Simulation summary

formula	case	theory	remark	result
amorphous oxide of In and Zn in the atomic ratio 1:2	In atom (bonded to 6 O; 3.06 Å from the defect) at interstitial H (charge -1; as a hydroxyl; nearest metals Zn at 2.4 Å, Zn at 2.5 Å, In at 2.9 Å, Zn at 3.0 Å and In at 3.1 Å)	r2SCAN	such values missed their lab check, which had only other elements; a learned potential made the glass; it may ionize in a larger cell; metals trap two of the electrons, and in HSE06 such forms are almost never as stable as charge +1; includes a lasting rearrangement of the glass	C_Q(¹¹⁵In) 145 MHz; EFG asymmetry parameter η 0.55
amorphous oxide of In and Ga in the atomic ratio 2:1	In atom (bonded to 5 O and 1 H; to 5 O without the defect; 1.98 Å from the defect) at interstitial H (charge -1; as H on metal; nearest metals In at 1.8 Å, In at 2.0 Å, Ga at 2.7 Å, In at 3.5 Å and In at 3.6 Å)	HSE06 on r2SCAN geometries	such values missed their lab check, which had only other elements; a learned potential made the glass; usually not the lowest form at this charge; includes a lasting rearrangement of the glass	C_Q(¹¹⁵In) -232 MHz
amorphous oxide with a metal composition of In:Ga:Zn = 2:1:1	In atom (neighbours O at 2.08, 2.13, 2.32, 2.37 and 2.49 Å; H at 1.77 Å; nearest metal In at 3.27 Å; 1.77 Å from the defect) at an O vacancy with one H 2.6 Å away (charge -1; as H on metal; the missing O was bonded to 3 In; the metals nearest to the vacant site are In at 1.7 Å, In at 1.8 Å, In at 2.3 Å, In at 3.1 Å and Ga at 3.4 Å)	HSE06 on r2SCAN geometries	such values missed their lab check, which had only other elements; a learned potential made the glass; it may ionize in a larger cell; metals trap two of the electrons, and in HSE06 such forms are almost never as stable as charge +1	C_Q(¹¹⁵In) -379 MHz; EFG asymmetry parameter η 0.58
amorphous oxide with a metal composition of In:Ga:Zn = 3:1:1	In atom (bonded to 4 O at 2.01 to 2.08 Å), pristine, quenched model 8	r2SCAN with semicore states	such values missed their lab check, which had only other elements; a learned potential made the glass	C_Q(¹¹⁵In) -154 MHz
amorphous oxide with a metal composition of In:Ga:Zn = 1:4:1	In atom (bonded to 6 O; 3.58 Å from the defect) at an O vacancy (charge 0; the missing O was bonded to 1 In and 2 Ga; nearest metals Ga at 1.3 Å, In at 1.9 Å, Ga at 2.0 Å, Zn at 3.3 Å and Ga at 3.4 Å)	LAK on r2SCAN geometries	such values missed their lab check, which had only other elements; a learned potential made the glass	C_Q(¹¹⁵In) 173 MHz
amorphous In-Ga oxide (In:Ga = 3:1)	In atom (bonded to 6 O at 2.10 to 2.32 Å), defect-free, quenched sample 8	r2SCAN with semicore states	such values missed their lab check, which had only other elements; a learned potential made the glass	C_Q(¹¹⁵In) 191 MHz
amorphous In-Ga-Zn oxide (In:Ga:Zn = 5:1:6)	In atom (bonded to 6 O; 3.49 Å from the defect) at an O vacancy with one H 2.0 Å away (charge -1; as H on metal; the missing O was bonded to 1 In, 1 Ga and 1 Zn; the metals nearest to the vacant site are Zn at 1.6 Å, Ga at 1.7 Å, In at 2.3 Å, Zn at 3.4 Å and In at 3.4 Å)	r2SCAN	such values missed their lab check, which had only other elements; a learned potential made the glass; it may ionize in a larger cell; metals trap two of the electrons, and in HSE06 such forms are almost never as stable as charge +1	C_Q(¹¹⁵In) 236 MHz; EFG asymmetry parameter η 0.47
amorphous oxide with a metal composition of In:Ga:Zn = 2:1:3	In atom (bonded to 6 O; 2.91 Å from the defect) at interstitial H (charge +1; as a hydroxyl; nearest metals Ga at 2.2 Å, Zn at 2.4 Å, Zn at 2.6 Å, Ga at 2.9 Å and In at 2.9 Å)	r2SCAN	such values missed their lab check, which had only other elements; a learned potential made the glass	C_Q(¹¹⁵In) 153 MHz; EFG asymmetry parameter η 0.59
amorphous In2O3	In atom (with a share of the trapped electrons; neighbours O at 2.09, 2.27, 2.30 and 2.61 Å; nearest metal In at 2.80 Å; 1.85 Å from the defect) at an O vacancy (charge 0; the missing O was bonded to 3 In; nearest metals In at 1.9 Å, In at 2.0 Å, In at 2.3 Å, In at 2.5 Å and In at 3.4 Å)	LAK on r2SCAN geometries	such values missed their lab check, which had only other elements; a learned potential made the glass; it may ionize in a larger cell; includes a lasting rearrangement of the glass	C_Q(¹¹⁵In) -456 MHz; EFG asymmetry parameter η 0.26
amorphous In-Ga-Zn oxide (In:Ga:Zn = 3:2:1)	In atom (neighbours O at 2.07, 2.13, 2.18, 2.21, 2.26 and 2.31 Å; nearest metal In at 2.96 Å; 2.97 Å from the defect) at interstitial H (charge +1; as a hydroxyl; nearest metals In at 2.6 Å, In at 2.7 Å, In at 2.7 Å, Ga at 2.8 Å and In at 3.0 Å)	HSE06 on r2SCAN geometries	such values missed their lab check, which had only other elements; a learned potential made the glass	C_Q(¹¹⁵In) 113 MHz; EFG asymmetry parameter η 0.66
amorphous oxide of In and Zn in the atomic ratio 2:1	In atom (bonded to 5 O; to 6 O without the defect; 2.10 Å from the defect) at an O vacancy (charge +2; the missing O was bonded to 3 In; nearest metals In at 2.1 Å, In at 2.5 Å, In at 2.8 Å, Zn at 3.0 Å and Zn at 3.3 Å)	LAK on r2SCAN geometries	such values missed their lab check, which had only other elements; a learned potential made the glass; includes a lasting rearrangement of the glass	C_Q(¹¹⁵In) -210 MHz
amorphous In-Ga oxide (In:Ga = 1:1)	In atom (bonded to 5 O at 2.07 to 2.25 Å) (the higher in coupling of 2 such), defect-free, quenched sample 8	LAK on r2SCAN geometries	such values missed their lab check, which had only other elements; a learned potential made the glass	C_Q(¹¹⁵In) 300 MHz
amorphous oxide with a metal composition of In:Ga:Zn = 2:1:2	In atom (bonded to 5 O; 2.97 Å from the defect) at an O vacancy holding one H (charge +1; as H on metal; the missing O was bonded to 1 In, 1 Ga and 1 Zn; nearest metals Ga at 1.9 Å, Zn at 2.2 Å, Zn at 2.7 Å, In at 3.0 Å and Ga at 3.7 Å)	r2SCAN	such values missed their lab check, which had only other elements; a learned potential made the glass	C_Q(¹¹⁵In) 194 MHz; EFG asymmetry parameter η 0.19
amorphous oxide with a metal composition of In:Ga:Zn = 4:2:3	In atom (bonded to 5 O and 1 H; to 5 O without the defect; 2.08 Å from the defect) at an O vacancy holding one H (charge -1; as H on metal; the missing O was bonded to 3 In and 1 Zn; nearest metals In at 2.0 Å, In at 2.0 Å, Zn at 2.3 Å, In at 2.7 Å and Zn at 3.2 Å)	HSE06 on r2SCAN geometries	such values missed their lab check, which had only other elements; a learned potential made the glass; it may ionize in a larger cell; metals trap two of the electrons, and in HSE06 such forms are almost never as stable as charge +1	C_Q(¹¹⁵In) 204 MHz
amorphous oxide of In and Zn in the atomic ratio 5:1	In atom (bonded to 5 O; to 6 O without the defect; 2.50 Å from the defect) at interstitial H (charge -1; as a hydroxyl; nearest metals In at 2.5 Å, In at 2.5 Å, In at 2.6 Å, In at 2.9 Å and In at 2.9 Å)	LAK on r2SCAN geometries	such values missed their lab check, which had only other elements; a learned potential made the glass; the structure isn't a minimum in HSE06; it may ionize in a larger cell; metals trap two of the electrons, and in HSE06 such forms are almost never as stable as charge +1; includes a lasting rearrangement of the glass	C_Q(¹¹⁵In) -214 MHz
amorphous oxide with a metal composition of In:Ga:Zn = 2:3:1	In atom (bonded to 5 O; 3.87 Å from the defect) at interstitial H (charge -1; as H on metal; nearest metals Zn at 1.6 Å, Ga at 1.7 Å, Ga at 3.2 Å, Ga at 3.5 Å and Zn at 3.6 Å)	LAK on r2SCAN geometries	such values missed their lab check, which had only other elements; a learned potential made the glass; usually not the lowest form at this charge	C_Q(¹¹⁵In) 131 MHz
amorphous oxide of In and Zn in the atomic ratio 1:1	In atom (bonded to 6 O; 3.67 Å from the defect) at an O vacancy holding two H (charge 0; as two H on metals; the missing O was bonded to 3 In and 1 Zn; nearest metals Zn at 1.9 Å, In at 2.1 Å, In at 2.2 Å, In at 2.8 Å and In at 3.0 Å)	r2SCAN	such values missed their lab check, which had only other elements; a learned potential made the glass	C_Q(¹¹⁵In) -139 MHz; EFG asymmetry parameter η 0.86
amorphous oxide of In and Ga in the atomic ratio 1:2	In atom (bonded to 6 O at 2.11 to 2.41 Å), pristine, quenched model 7	r2SCAN with semicore states	such values missed their lab check, which had only other elements; a learned potential made the glass; the sign means little, as η is near 1	C_Q(¹¹⁵In) -153 MHz
amorphous oxide with a metal composition of In:Ga:Zn = 3:1:2	In atom (bonded to 5 O; 3.86 Å from the defect) at an O vacancy holding two H (charge 0; as two H on metals; the missing O was bonded to 4 In; nearest metals In at 2.1 Å, In at 2.2 Å, In at 2.5 Å, In at 2.5 Å and Ga at 3.6 Å)	HSE06 on r2SCAN geometries	such values missed their lab check, which had only other elements; a learned potential made the glass	C_Q(¹¹⁵In) -193 MHz
amorphous oxide with a metal composition of In:Ga:Zn = 10:1:1	In atom (with a share of the trapped electrons; neighbours O at 2.08, 2.17 and 2.19 Å; nearest metal In at 2.93 Å; 2.66 Å from the defect) at interstitial H (charge -1; as a hydroxyl; nearest metals In at 2.6 Å, In at 2.6 Å, In at 2.7 Å, In at 2.8 Å and In at 3.1 Å)	LAK on r2SCAN geometries	such values missed their lab check, which had only other elements; a learned potential made the glass; it may ionize in a larger cell; metals trap two of the electrons, and in HSE06 such forms are almost never as stable as charge +1	C_Q(¹¹⁵In) -375 MHz; EFG asymmetry parameter η 0.15
amorphous oxide with a metal composition of In:Ga:Zn = 4:1:1	In atom (bonded to 5 O at 2.05 to 2.23 Å), pristine, quenched model 7	LAK on r2SCAN geometries	such values missed their lab check, which had only other elements; a learned potential made the glass	C_Q(¹¹⁵In) 294 MHz
a-InGaZnO4 (low density, 5.53 g/cc)	In atom (bonded to 5 O; to 6 O without the defect; 2.74 Å from the defect) at an O vacancy with one H 2.5 Å away (charge -1; as H on metal; the missing O was bonded to 4 In; the metals nearest to the vacant site are In at 1.9 Å, In at 2.0 Å, In at 2.5 Å, In at 2.7 Å and Ga at 3.6 Å)	LAK on r2SCAN geometries	such values missed their lab check, which had only other elements; a learned potential made the glass; metals trap two of the electrons, and in HSE06 such forms are almost never as stable as charge +1; includes a lasting rearrangement of the glass	C_Q(¹¹⁵In) 220 MHz
amorphous In-Zn oxide (In:Zn = 1:5)	In atom (bonded to 6 O; 3.59 Å from the defect) at an O vacancy holding two H (charge +2; as one H on metal and a hydroxyl; the missing O was bonded to 4 Zn; nearest metals Zn at 1.7 Å, Zn at 2.0 Å, Zn at 2.2 Å, Zn at 2.6 Å and In at 3.1 Å)	r2SCAN	such values missed their lab check, which had only other elements; a learned potential made the glass; includes a lasting rearrangement of the glass; the sign means little, as η is near 1	C_Q(¹¹⁵In) 88 MHz; EFG asymmetry parameter η 0.95